DFT results

Formula  Symmetry  Case  Functional  Remark  Result
Ti<sub>2</sub>TaZn<sub>6</sub>  P6/mmm, no. 191  -  PET-MAD-S 1.6 (machine-learned potential)  -  lowest Γ-point phonon frequency excluding acoustic modes (imaginary reported as negative) 90.82 cm⁻¹
Ti10Ga6C  P-31m  Ge substituting for Ga, 1 in 18  DFT-r2SCAN  -  length of lattice vector a 7.579 Å; unit cell dimension c 5.288 Å; average bond length at the dopant site (12 nearest neighbors) 2.833 Å; relative change in volume per atom -0.162 %
MgTi<sub>5</sub>  P-6m2, no. 187  (11-20) slab, film 8.8 angstroms in thickness  HISS  -  workfunction 3.4 eV
AgCu<sub>9</sub>  P4/mmm, no. 123  (101) slab, film 10.2 angstroms in thickness  HSEsol  -  calculated E<sub>gap</sub> 0.0 eV
Au<sub>7</sub>In<sub>6</sub>Sn<sub>2</sub>  R3, no. 146  -  DFT-r2SCAN  -  density of electronic states g(E) within roughly 0.4 eV on either side of the Fermi level 0.382 states/eV per atom
Sc6InAlN8  Cm  neutral Sc vacancy (site 5 of 6), 32-atom cell, from the pure elements  PET-OMat-S (machine-learned potential)  -  energy of formation 9.0 eV
Sr<sub>2</sub>AuIn<sub>6</sub>  P-3, no. 147  -  DFT-PBEsol  -  density of electronic states g(E) within roughly 0.4 eV on either side of the Fermi level 0.476 states/eV per atom
Mn3Al2Si3  P-1  P substituting for Si (next to 1 Al and 6 Mn), 1 in 12  DFT-r2SCAN  doubtful  net magnetic moment of the simulation cell (spin only) 10.95 μ_B